Computed values

Within DFT-r2SCAN, SrCaAu6 (space group #200) (remark: elastically unstable) is found to have a calculated density of 12.8 g/cm^3. Within DFT-r2SCAN, Ce2Pt2Cd (space group #127) is found to have a number of electrons in occupied 5d states per Ce atom of 2.3, a Ce 5d-band center vs. EF (occupied states) of -2.74 eV, a number of electrons in occupied 4f states per Ce atom of 1.2, a Ce 4f-band center vs. EF (occupied states) of -0.50 eV, a number of electrons in occupied 5d states per Pt atom of 8.9 and a Pt 5d-band center vs. EF (occupied states) of -3.47 eV. Within DFT-r2SCAN, La2MgAu4Si3 (space group #115) is found to have an unscreened Drude plasma energy of 4.29 eV, a lowest of the three principal unscreened plasma energies of 3.99 eV, a lowest plasmon energy of 12.91 eV, a solar absorptance of an opaque sample of 46 %, a visible transmittance T_vis at a film thickness of 10 nm of 25 % and a spectral width of the hyperbolic regime of 0.00 eV. Y3Rh7P2 (space group #65) was studied in DFT-r2SCAN, where its Rh–P nearest-neighbor distance equals 2.25 Å and its Y–Rh nearest-neighbor distance equals 2.84 Å. CaCuAl6 (space group #123) was studied in DFT-r2SCAN, where its product of resistivity and electron mean free path along the least favourable axis equals 28.9 ×10⁻¹⁶ Ω m². Pd2Pt6Al (space group #136) was studied in DFT-r2SCAN, where its real part of the dielectric function at 633 nm equals -17 and its imaginary part of the dielectric function at 633 nm equals 21. Within r2SCAN+rVV10, PdS2O6F2 (space group #147) is found to have a site-resolved magnetic moment (Pd) of 1.41 Bohr magnetons and a site-resolved magnetic moment (O) of 0.05 Bohr magnetons. Sr3Pt (space group #182) was studied in DFT-r2SCAN, where its cell volume per atom equals 42 Å3/atom. Within DFT-r2SCAN, Y4MnOSe6 (space group #186) is found to have a mn* parallel to the (001) plane of 6.8 m0 and an electron effective mass along [001] of 1.9 m0. Cs2SrThSe4 (space group #10) was studied in r2SCAN+rVV10, where its electron density-of-states effective mass equals 0.79 m0, its effective DOS Nc (T = 300 K) equals 1.8e+19 per cm³, its energy of the next conduction band above the lowest one equals 0.92 eV, its mh* equals 1.0 m0, its mh* (DOS) equals 1.3 m0 and its effective density of states in the valence band at 300 K equals 3.7e+19 per cm³. Within DFT-r2SCAN, Sr2ScAsO6 (space group #225) is found to have an incompressibility of 172 GPa. Within DFT-HSE06, K2TiMo3O12 (space group #166) is found to have a calculated smallest direct band-gap energy Eg,dir of 3.18 eV and a calculated band gap including spin-orbit coupling of 3.11 eV.